DFT results

When orthorhombic HgO40Si8Sr23 (Pmm2, orthorhombic) is calculated with HISS, the calculated band gap by HISS is 4.91 eV.
When monoclinic GeNa2O3 (C2/m, monoclinic) is calculated with HISS, the calculated band gap by HISS is 6.13 eV and the calculated excess of the least direct gap over the band gap by HISS is 0.17 eV.
When orthorhombic B3FN2O (Pnma, orthorhombic) is calculated with HISS, the calculated band gap by HISS is 7.21 eV and the calculated excess of the least direct gap over the band gap by HISS is 0.25 eV.
When trigonal Be4CaMgN4 (P-3m1, trigonal) is calculated with HISS, the calculated band gap by HISS is 3.56 eV and the calculated excess of the least direct gap over the band gap by HISS is 1.19 eV.